Simulation summary

An O atom (bonded to 2 In and 1 Zn at 1.87 to 2.05 Å) in non-crystalline InGaZnO4 (defect-free quenched configuration #5) was studied in r2SCAN with semicore states (remark: such values missed their lab check; a learned potential made the glass), where its quadrupole coupling C_Q of ¹⁷O equals 4.87 MHz.